DFT results

Lu3Ni2 [C2/m] | r2SCAN meta-GGA | density 10.38 g/cm³ | energy above competing phases -1 meV/atom | cohesive energy 4.83 eV/atom | states at Fermi level 0.67 per eV per atom
Al8C3N4 [R3m] | r2SCAN meta-GGA | density 3.11 g/cm³ | cohesive energy 5.62 eV/atom [observed: Al8C3N4 (R-3m): density 3.05 g/cm³]
sillenite-type Bi<sub>12</sub>SiO<sub>20</sub> | r2SCAN meta-GGA | density 9.08 g/cm³ | energy above competing phases -13 meV/atom | cohesive energy 4.16 eV/atom [observed: density 9.14 g/cm³]
TiCoRu2Al2 [#164] | r2SCAN meta-GGA | density 7.68 g/cm³ | energy above competing phases 12 meV/atom | cohesive energy 5.59 eV/atom | states at Fermi level 0.36 per eV per atom
Ta<sub>4</sub>NbC<sub>5</sub> (tantalum niobium carbide) [#194] | r2SCAN meta-GGA | density 13.08 g/cm³ | energy above competing phases 7 meV/atom | cohesive energy 8.31 eV/atom | states at Fermi level 0.35 per eV per atom
CuIn<sub>3</sub>V<sub>4</sub>O<sub>16</sub> (copper indium vanadium oxide) [#10] | r²SCAN+U | density 4.62 g/cm³ | energy above competing phases 28 meV/atom
YB<sub>3</sub>O<sub>6</sub> [#5] | r2SCAN meta-GGA | density 3.05 g/cm³ | energy above competing phases 37 meV/atom | cohesive energy 6.90 eV/atom
B2 VRu | r2SCAN meta-GGA | density 9.38 g/cm³ | energy above competing phases 17 meV/atom | cohesive energy 5.80 eV/atom | states at Fermi level 0.97 per eV per atom
intermetallic TiMoGa<sub>6</sub> [#63] | r2SCAN meta-GGA | density 7.64 g/cm³ | energy above competing phases 99 meV/atom | cohesive energy 3.61 eV/atom | states at Fermi level 0.36 per eV per atom
Np<sub>4</sub>Zr<sub>5</sub>C<sub>5</sub>N<sub>4</sub> [#139] | r2SCAN meta-GGA | density 10.11 g/cm³ | energy above competing phases 36 meV/atom | cohesive energy 6.94 eV/atom | states at Fermi level 0.41 per eV per atom
Y<sub>3</sub>As<sub>2</sub>Se [#71] | r2SCAN meta-GGA | density 5.62 g/cm³ | energy above competing phases -7 meV/atom | cohesive energy 5.39 eV/atom | states at Fermi level 0.26 per eV per atom
CdB<sub>6</sub>O<sub>10</sub> [#198] | r2SCAN meta-GGA | density 3.09 g/cm³ | energy above competing phases 58 meV/atom | cohesive energy 6.31 eV/atom
HfN (hafnium nitride) [#194], nonmagnetic calculation | r2SCAN meta-GGA | density 13.75 g/cm³ | cohesive energy 7.49 eV/atom | states at Fermi level 0.099 per eV per atom [observed: HfN (Fm-3m): density 14 g/cm³ (theoretical density); HfN (NaCl type, Fm-3m): cohesive energy 7.99 eV per atom]
intermetallic CuAl [#198] | r2SCAN meta-GGA | density 5.65 g/cm³ | energy above competing phases 72 meV/atom | cohesive energy 3.91 eV/atom | states at Fermi level 0.24 per eV per atom [observed: CuAl (η, C2/m): density 5.31 g/cm³]
LiCa2Mg2AlN4 [P21/c] | r2SCAN meta-GGA | density 2.96 g/cm³ | energy above competing phases 14 meV/atom | cohesive energy 4.28 eV/atom
perovskite YGaO<sub>3</sub> | r2SCAN meta-GGA | density 6.25 g/cm³ | energy above competing phases 31 meV/atom | cohesive energy 6.10 eV/atom